{"formula": "Hf3Ni2Si2Ge2", "sg": "Cm", "xc": "AM05", "N(E) within ~0.4 eV of EF [states/eV per atom]": 0.392}
{"formula": "TiTa₄Mo₅", "sg": "P4/mmm, #123", "case": "Hf_Ti center, 1 in 4", "xc": "OFR2", "N(E) within ~0.4 eV of EF [states/eV per atom]": 0.970}
{"formula": "MgCu5", "sg": "P6/mmm", "case": "neutral Cu vacancy (8-fold site), 36-atom cell", "xc": "r2SCAN", "N(E) within ~0.4 eV of EF [states/eV per atom]": 0.331}
{"formula": "Zr₂TaWC₄", "sg": "P2/m, #10", "case": "neutral Ta_W center, 32-atom cell", "xc": "TASK", "N(E) within ~0.4 eV of EF [states/eV per atom]": 0.261}
{"formula": "Sr2IrCoSi2", "sg": "P-4m2", "xc": "TASK", "N(E) within ~0.4 eV of EF [states/eV per atom]": 0.469}
{"formula": "YCu₂Sb₂S₂O₄", "sg": "I4/mmm, #139", "xc": "r2SCAN+SOC", "N(E) within ~0.4 eV of EF [states/eV per atom]": 0.286}
{"formula": "rock-salt indium arsenide", "case": "Se_As center, 1 in 16", "xc": "HSE06", "remark": "doubtful", "N(E) within ~0.4 eV of EF [states/eV per atom]": 0.453}
{"formula": "PtNiCu2", "sg": "I4/mmm", "case": "Rh substituting for Ni, 1 in 8", "xc": "r2SCAN", "N(E) within ~0.4 eV of EF [states/eV per atom]": 1.112, "electron spin polarization in an energy window around EF [%]": -31.67, "total spin magnetic moment of the cell [Bohr magnetons]": 4.115, "highest spin moment of any atom [Bohr magnetons]": 0.508}
{"formula": "CaAg₂Cu₉", "sg": "C2/m, #12", "case": "neutral Ag_Cu center (site 1 of 3), 36-atom cell", "xc": "PBEsol", "N(E) within ~0.4 eV of EF [states/eV per atom]": 0.325}
{"formula": "NiAl₈", "sg": "I4/mmm, #139", "xc": "HSE06", "N(E) within ~0.4 eV of EF [states/eV per atom]": 0.352}
{"formula": "RuIr₃", "sg": "I4/mmm, #139", "case": "Pd_Ru center, 1 in 8", "xc": "r2SCAN", "N(E) within ~0.4 eV of EF [states/eV per atom]": 0.861}
{"formula": "La₅Ag₂In", "sg": "I4/mcm, #140", "case": "neutral V_La center (14-fold site), 32-atom cell", "xc": "r2SCAN+D4", "N(E) within ~0.4 eV of EF [states/eV per atom]": 1.199}